Simulation summary

formula, case, theory, remark, result
"TiO2/HfO2 superlattice (anatase structure, (001) orientation)", "2 and 1 cation planes in turn, stress-free, space group C2/c", DFT-PBEsol, not checked against measurements, "lowest Γ-point optical phonon frequency (36-atom cell, no LO-TO splitting) 40 cm^-1; frequency of the highest zone-center optical mode (36 atoms per cell, no LO/TO splitting) 864 cm^-1"
perovskite SrZrO3 with 2 Y for Sr and 1 Sr vacancy in 8 formula units, "lowest arrangement found, stress-free, space group Pm", DFT-PBEsol, not checked against measurements, "lowest Γ-point optical phonon frequency (39-atom cell, no LO-TO splitting) 63 cm^-1; frequency of the highest zone-center optical mode (39 atoms per cell, no LO/TO splitting) 776 cm^-1"
8-formula-unit BaTiO3 perovskite supercell with 1 Pb substituted for Ba, "stress-free, space group R3m", DFT-PBEsol, not checked against measurements, "lowest Γ-point optical phonon frequency (40-atom cell, no LO-TO splitting) 48 cm^-1; frequency of the highest zone-center optical mode (40 atoms per cell, no LO/TO splitting) 772 cm^-1"
gadolinium-doped TiO2 anatase with interstitial hydrogen (1 Gd in place of Ti and 1 H_int in 16 formula units), "lowest arrangement found, stress-free, space group Pm", DFT-PBEsol, not checked against measurements, "lowest Γ-point optical phonon frequency (49-atom cell, no LO-TO splitting) 41 cm^-1; frequency of the highest zone-center optical mode (49 atoms per cell, no LO/TO splitting) 3447 cm^-1"
rock-salt MgO co-substituted on the Mg site by 1 Ga and 1 Li in 16 formula units, "lowest arrangement found, stress-free, space group I4/mmm", DFT-PBEsol, not checked against measurements, "lowest Γ-point optical phonon frequency (32-atom cell, no LO-TO splitting) 193 cm^-1; frequency of the highest zone-center optical mode (32 atoms per cell, no LO/TO splitting) 590 cm^-1"
perovskite phase of KNbO3, "(110) film at 0% biaxial strain, space group R3m", DFT-PBEsol, not checked against measurements; one mode may be slightly unstable, "lowest Γ-point optical phonon frequency (20-atom cell, no LO-TO splitting) 110 cm^-1; frequency of the highest zone-center optical mode (20 atoms per cell, no LO/TO splitting) 887 cm^-1"